Calculated properties

| crystal | case | functional | mean bond length from Al to the ligand's sulfuryl O [Å] | mean bond length from Al to hydroxide [Å] | mean bond length from Al to water [Å] | number of hydrogen bonds donated to the outer waters | number of hydrogen bonds accepted from the outer waters |
|---|---|---|---|---|---|---|---|
| [Al(SO4)(OH)(H2O)4](aq) | octahedral, singlet, ligand bound by 1 sulfuryl O; ligand, in any protonation state: sulfate | B3LYP-D4/C-PCM with 12 explicit outer waters | 1.913 | 1.832 | 1.946 | 6 | 7 |